Computed values

LDA on r2SCAN+rVV10 geometries predicts that an unsupported (110) nanosheet comprising 6 cationic layers of t-HfO2 (P42/nmc) (orientation given for a 3.6 × 3.6 × 5.2 Å bulk cell, each surface carrying 2 adsorbed NH3 per 26 Å²) (remark: not checked against measurements; the film left that phase as it relaxed, and what it became depends on the search; the phase may yet survive in DFT; sensitive to the arrangement of H) has an absolute value of the vacuum-level discontinuity across the film of 0.00 eV.
r2SCAN+rVV10 gives a substrate-free ZrO2 film 8 cation layers thick, cut parallel to the (-101) plane of the monoclinic P21/c crystal (after adsorption of 4 H2O per 35 Å² on each of the two surfaces) (remark: not checked against measurements; some molecules are loosely bound and turn easily; sensitive to the arrangement of H) an absolute value of the vacuum-level discontinuity across the film of 0.00 eV and an ionisation potential shift relative to the clean slab (measured from the bulk valence band maximum, averaged over the two faces) of -0.42 eV.